Computed values

r2SCAN on HSE06 geometries gives the P_{Si} defect in α-quartz silicon dioxide (P3₂21) (charge 0, spin 1/2, about C2 symmetry, nucleus: P with 4 O at 1.59 to 1.67 Å, part of the defect and with the most spin) (remark: this charge is never the stable one) an integrated spin magnetization in the atom's Voronoi volume of 0.530 electrons.
r²SCAN predicts that an O atom (bonded to 1 In and 3 Zn at 1.94 to 2.37 Å) in amorphous In-Ga-Zn oxide (In:Ga:Zn = 1:2:1) (defect-free, quenched sample 2) (remark: such values missed their lab check; a learned potential made the glass) has a ¹⁷O quadrupolar coupling constant C_Q of -2.97 MHz and a quadrupole asymmetry parameter η of 0.41.
ωB97M-V//ωB97X-D3(BJ) predicts that gaseous MoF2Cl4 (name: tetrachlorodifluoromolybdenum) (remark: not checked against measurements) has a vertical ionization energy of 11.41 eV and an adiabatic ionisation energy of 10.26 eV.
RPBE//r2SCAN+rVV10 predicts that the reaction NH3 → NH2* + H* (dissociative adsorption) on clean Ru(0001) (1.01 nm² cell) (remark: r2SCAN+rVV10 missed its lab check on barriers) has an activation barrier from the adsorbed state of 1.35 eV, a ΔETS with reactants at infinite separation as reference of 0.72 eV and a reverse reaction barrier of 1.34 eV.
TASK on r2SCAN geometries predicts that Bi-substituted 3C-SiC (F-43m, 0.926% of the Si sublattice, dopant concentration 4.5×10²⁰ cm⁻³) (periodic array of neutral dopants, at the undoped r2SCAN lattice, no spin-orbit coupling) (remark: the same calculation in HSE06 missed its lab check) has a calculated band-gap change ΔEg for jellium electron doping of the pure host to the same carrier concentration of -0.014 eV, a conductivity effective mass of the undoped host with an equal electron concentration in jellium of 0.308 m_e and an unscreened plasma energy ħω_p of the undoped host at the same electron density in jellium of 1.42 eV.
rev-vdW-DF2 predicts that HCHO* on N/Ti-terminated TiN(100) has a ΔZPE_ads of 0.06 eV, a net Bader charge of the adsorbate of -0.94 e, a ΔWF on adsorption, 1.07 nm² per adsorbate of 0.56 eV and a wavenumber of the stiffest harmonic adsorbate mode of 2899 cm-1.
PBEsol on rescaled r2SCAN geometries gives a free-standing (110) slab, 0.27 nm thick, of iridium (Fm3̄m) (2 atomic layers) (remark: this method missed its lab check on elements' work functions) an electron work function of 5.31 eV.
ωB97M-V//ωB97X-D3(BJ) gives the gas-phase dissociation triaz⁻ → CH3CHNNNCH(CH3)2 + CH3⁻ (parent molecule: the neutral radical of the 1,3-diisopropyltriazenido ligand) (remark: not checked against measurements) an energy of dissociation at 0 K of 2.96 eV.
transition-state theory on rev-vdW-DF2//r2SCAN+rVV10 (no better than guessing on published processes) predicts that the initial uptake of AsH3 with no inhibitor on bare Si(100), with buckled dimers (p(2×2)) versus amorphous Si2N2O with 1.7 NH2, 3.4 OH and 3.4 NH per nm² (precursor at 10 Pa) (remark: this method missed its lab check on sticking probabilities; first steps on ideal surfaces, not a film's selectivity; one patch of a glass that a learned potential made; the limits are for a further step that takes 1 s or no time; the slab has a lower form; this approach missed its lab check on selectivity) has a lower bound on log10 of the ratio of the uptake rate on bare Si to that on Si₂N₂O at 400 °C of 13.4, a lower bound on log10 of the ratio of the uptake rate on bare Si to that on Si₂N₂O at 500 °C of 10.0, a lower bound on log10 of the ratio of the uptake rate on bare Si to that on Si₂N₂O at 600 °C of 7.5, an upper-bound log10 relative uptake rate on clean, unpassivated Si with respect to Si₂N₂O at 400 °C of 16.4, an upper-bound log10 relative uptake rate on clean, unpassivated Si with respect to Si₂N₂O at 500 °C of 15.5 and an upper-bound log10 relative uptake rate on clean, unpassivated Si with respect to Si₂N₂O at 600 °C of 13.9.
r2SCAN+rVV10 gives SF₆ on Si(100)-(2×1) where every dimer carries one NH₂ on one atom and one H on the other, the NH₂ always on the same side of the row (coverage 0.85 per nm², intact) (remark: at best metastable, as a reacted form is lower in r2SCAN+rVV10) a d_min(F_ads···H_surf), nonbonded of 2.35 Å and a largest adsorption-induced change in S-F bond length of -0.005 Å.
rev-vdW-DF2 gives the surface reaction SiCl₃I* → SiCl₃* + I* on the Ni-terminated δ-Ni₂Si(100) surface (axes b < a < c) (remark: this method missed its lab check) an energy barrier for the surface reaction from the adsorbed initial state of 0.40 eV and a TS energy vs. gas-phase reactant of -0.91 eV.
HSE06 ΔSCF on r2SCAN+rVV10 geometries predicts that a C atom (in C2H5; bonded to 3 H and C) of reacted ZnEt2 (split into C2H5Zn (on O) and C2H5 (on Al)) on a-Al₂O₃ with OH coverage of 7.2 nm⁻² (coverage 0.45 per nm²) (remark: not checked against measurements; one small patch, and a learned potential made the glass; the surface is metastable, as it has a lower form; other products may be lower) has a core-level C 1s binding-energy shift (relative to C bonded to 3 H and C in gaseous ZnEt2) of -0.89 eV.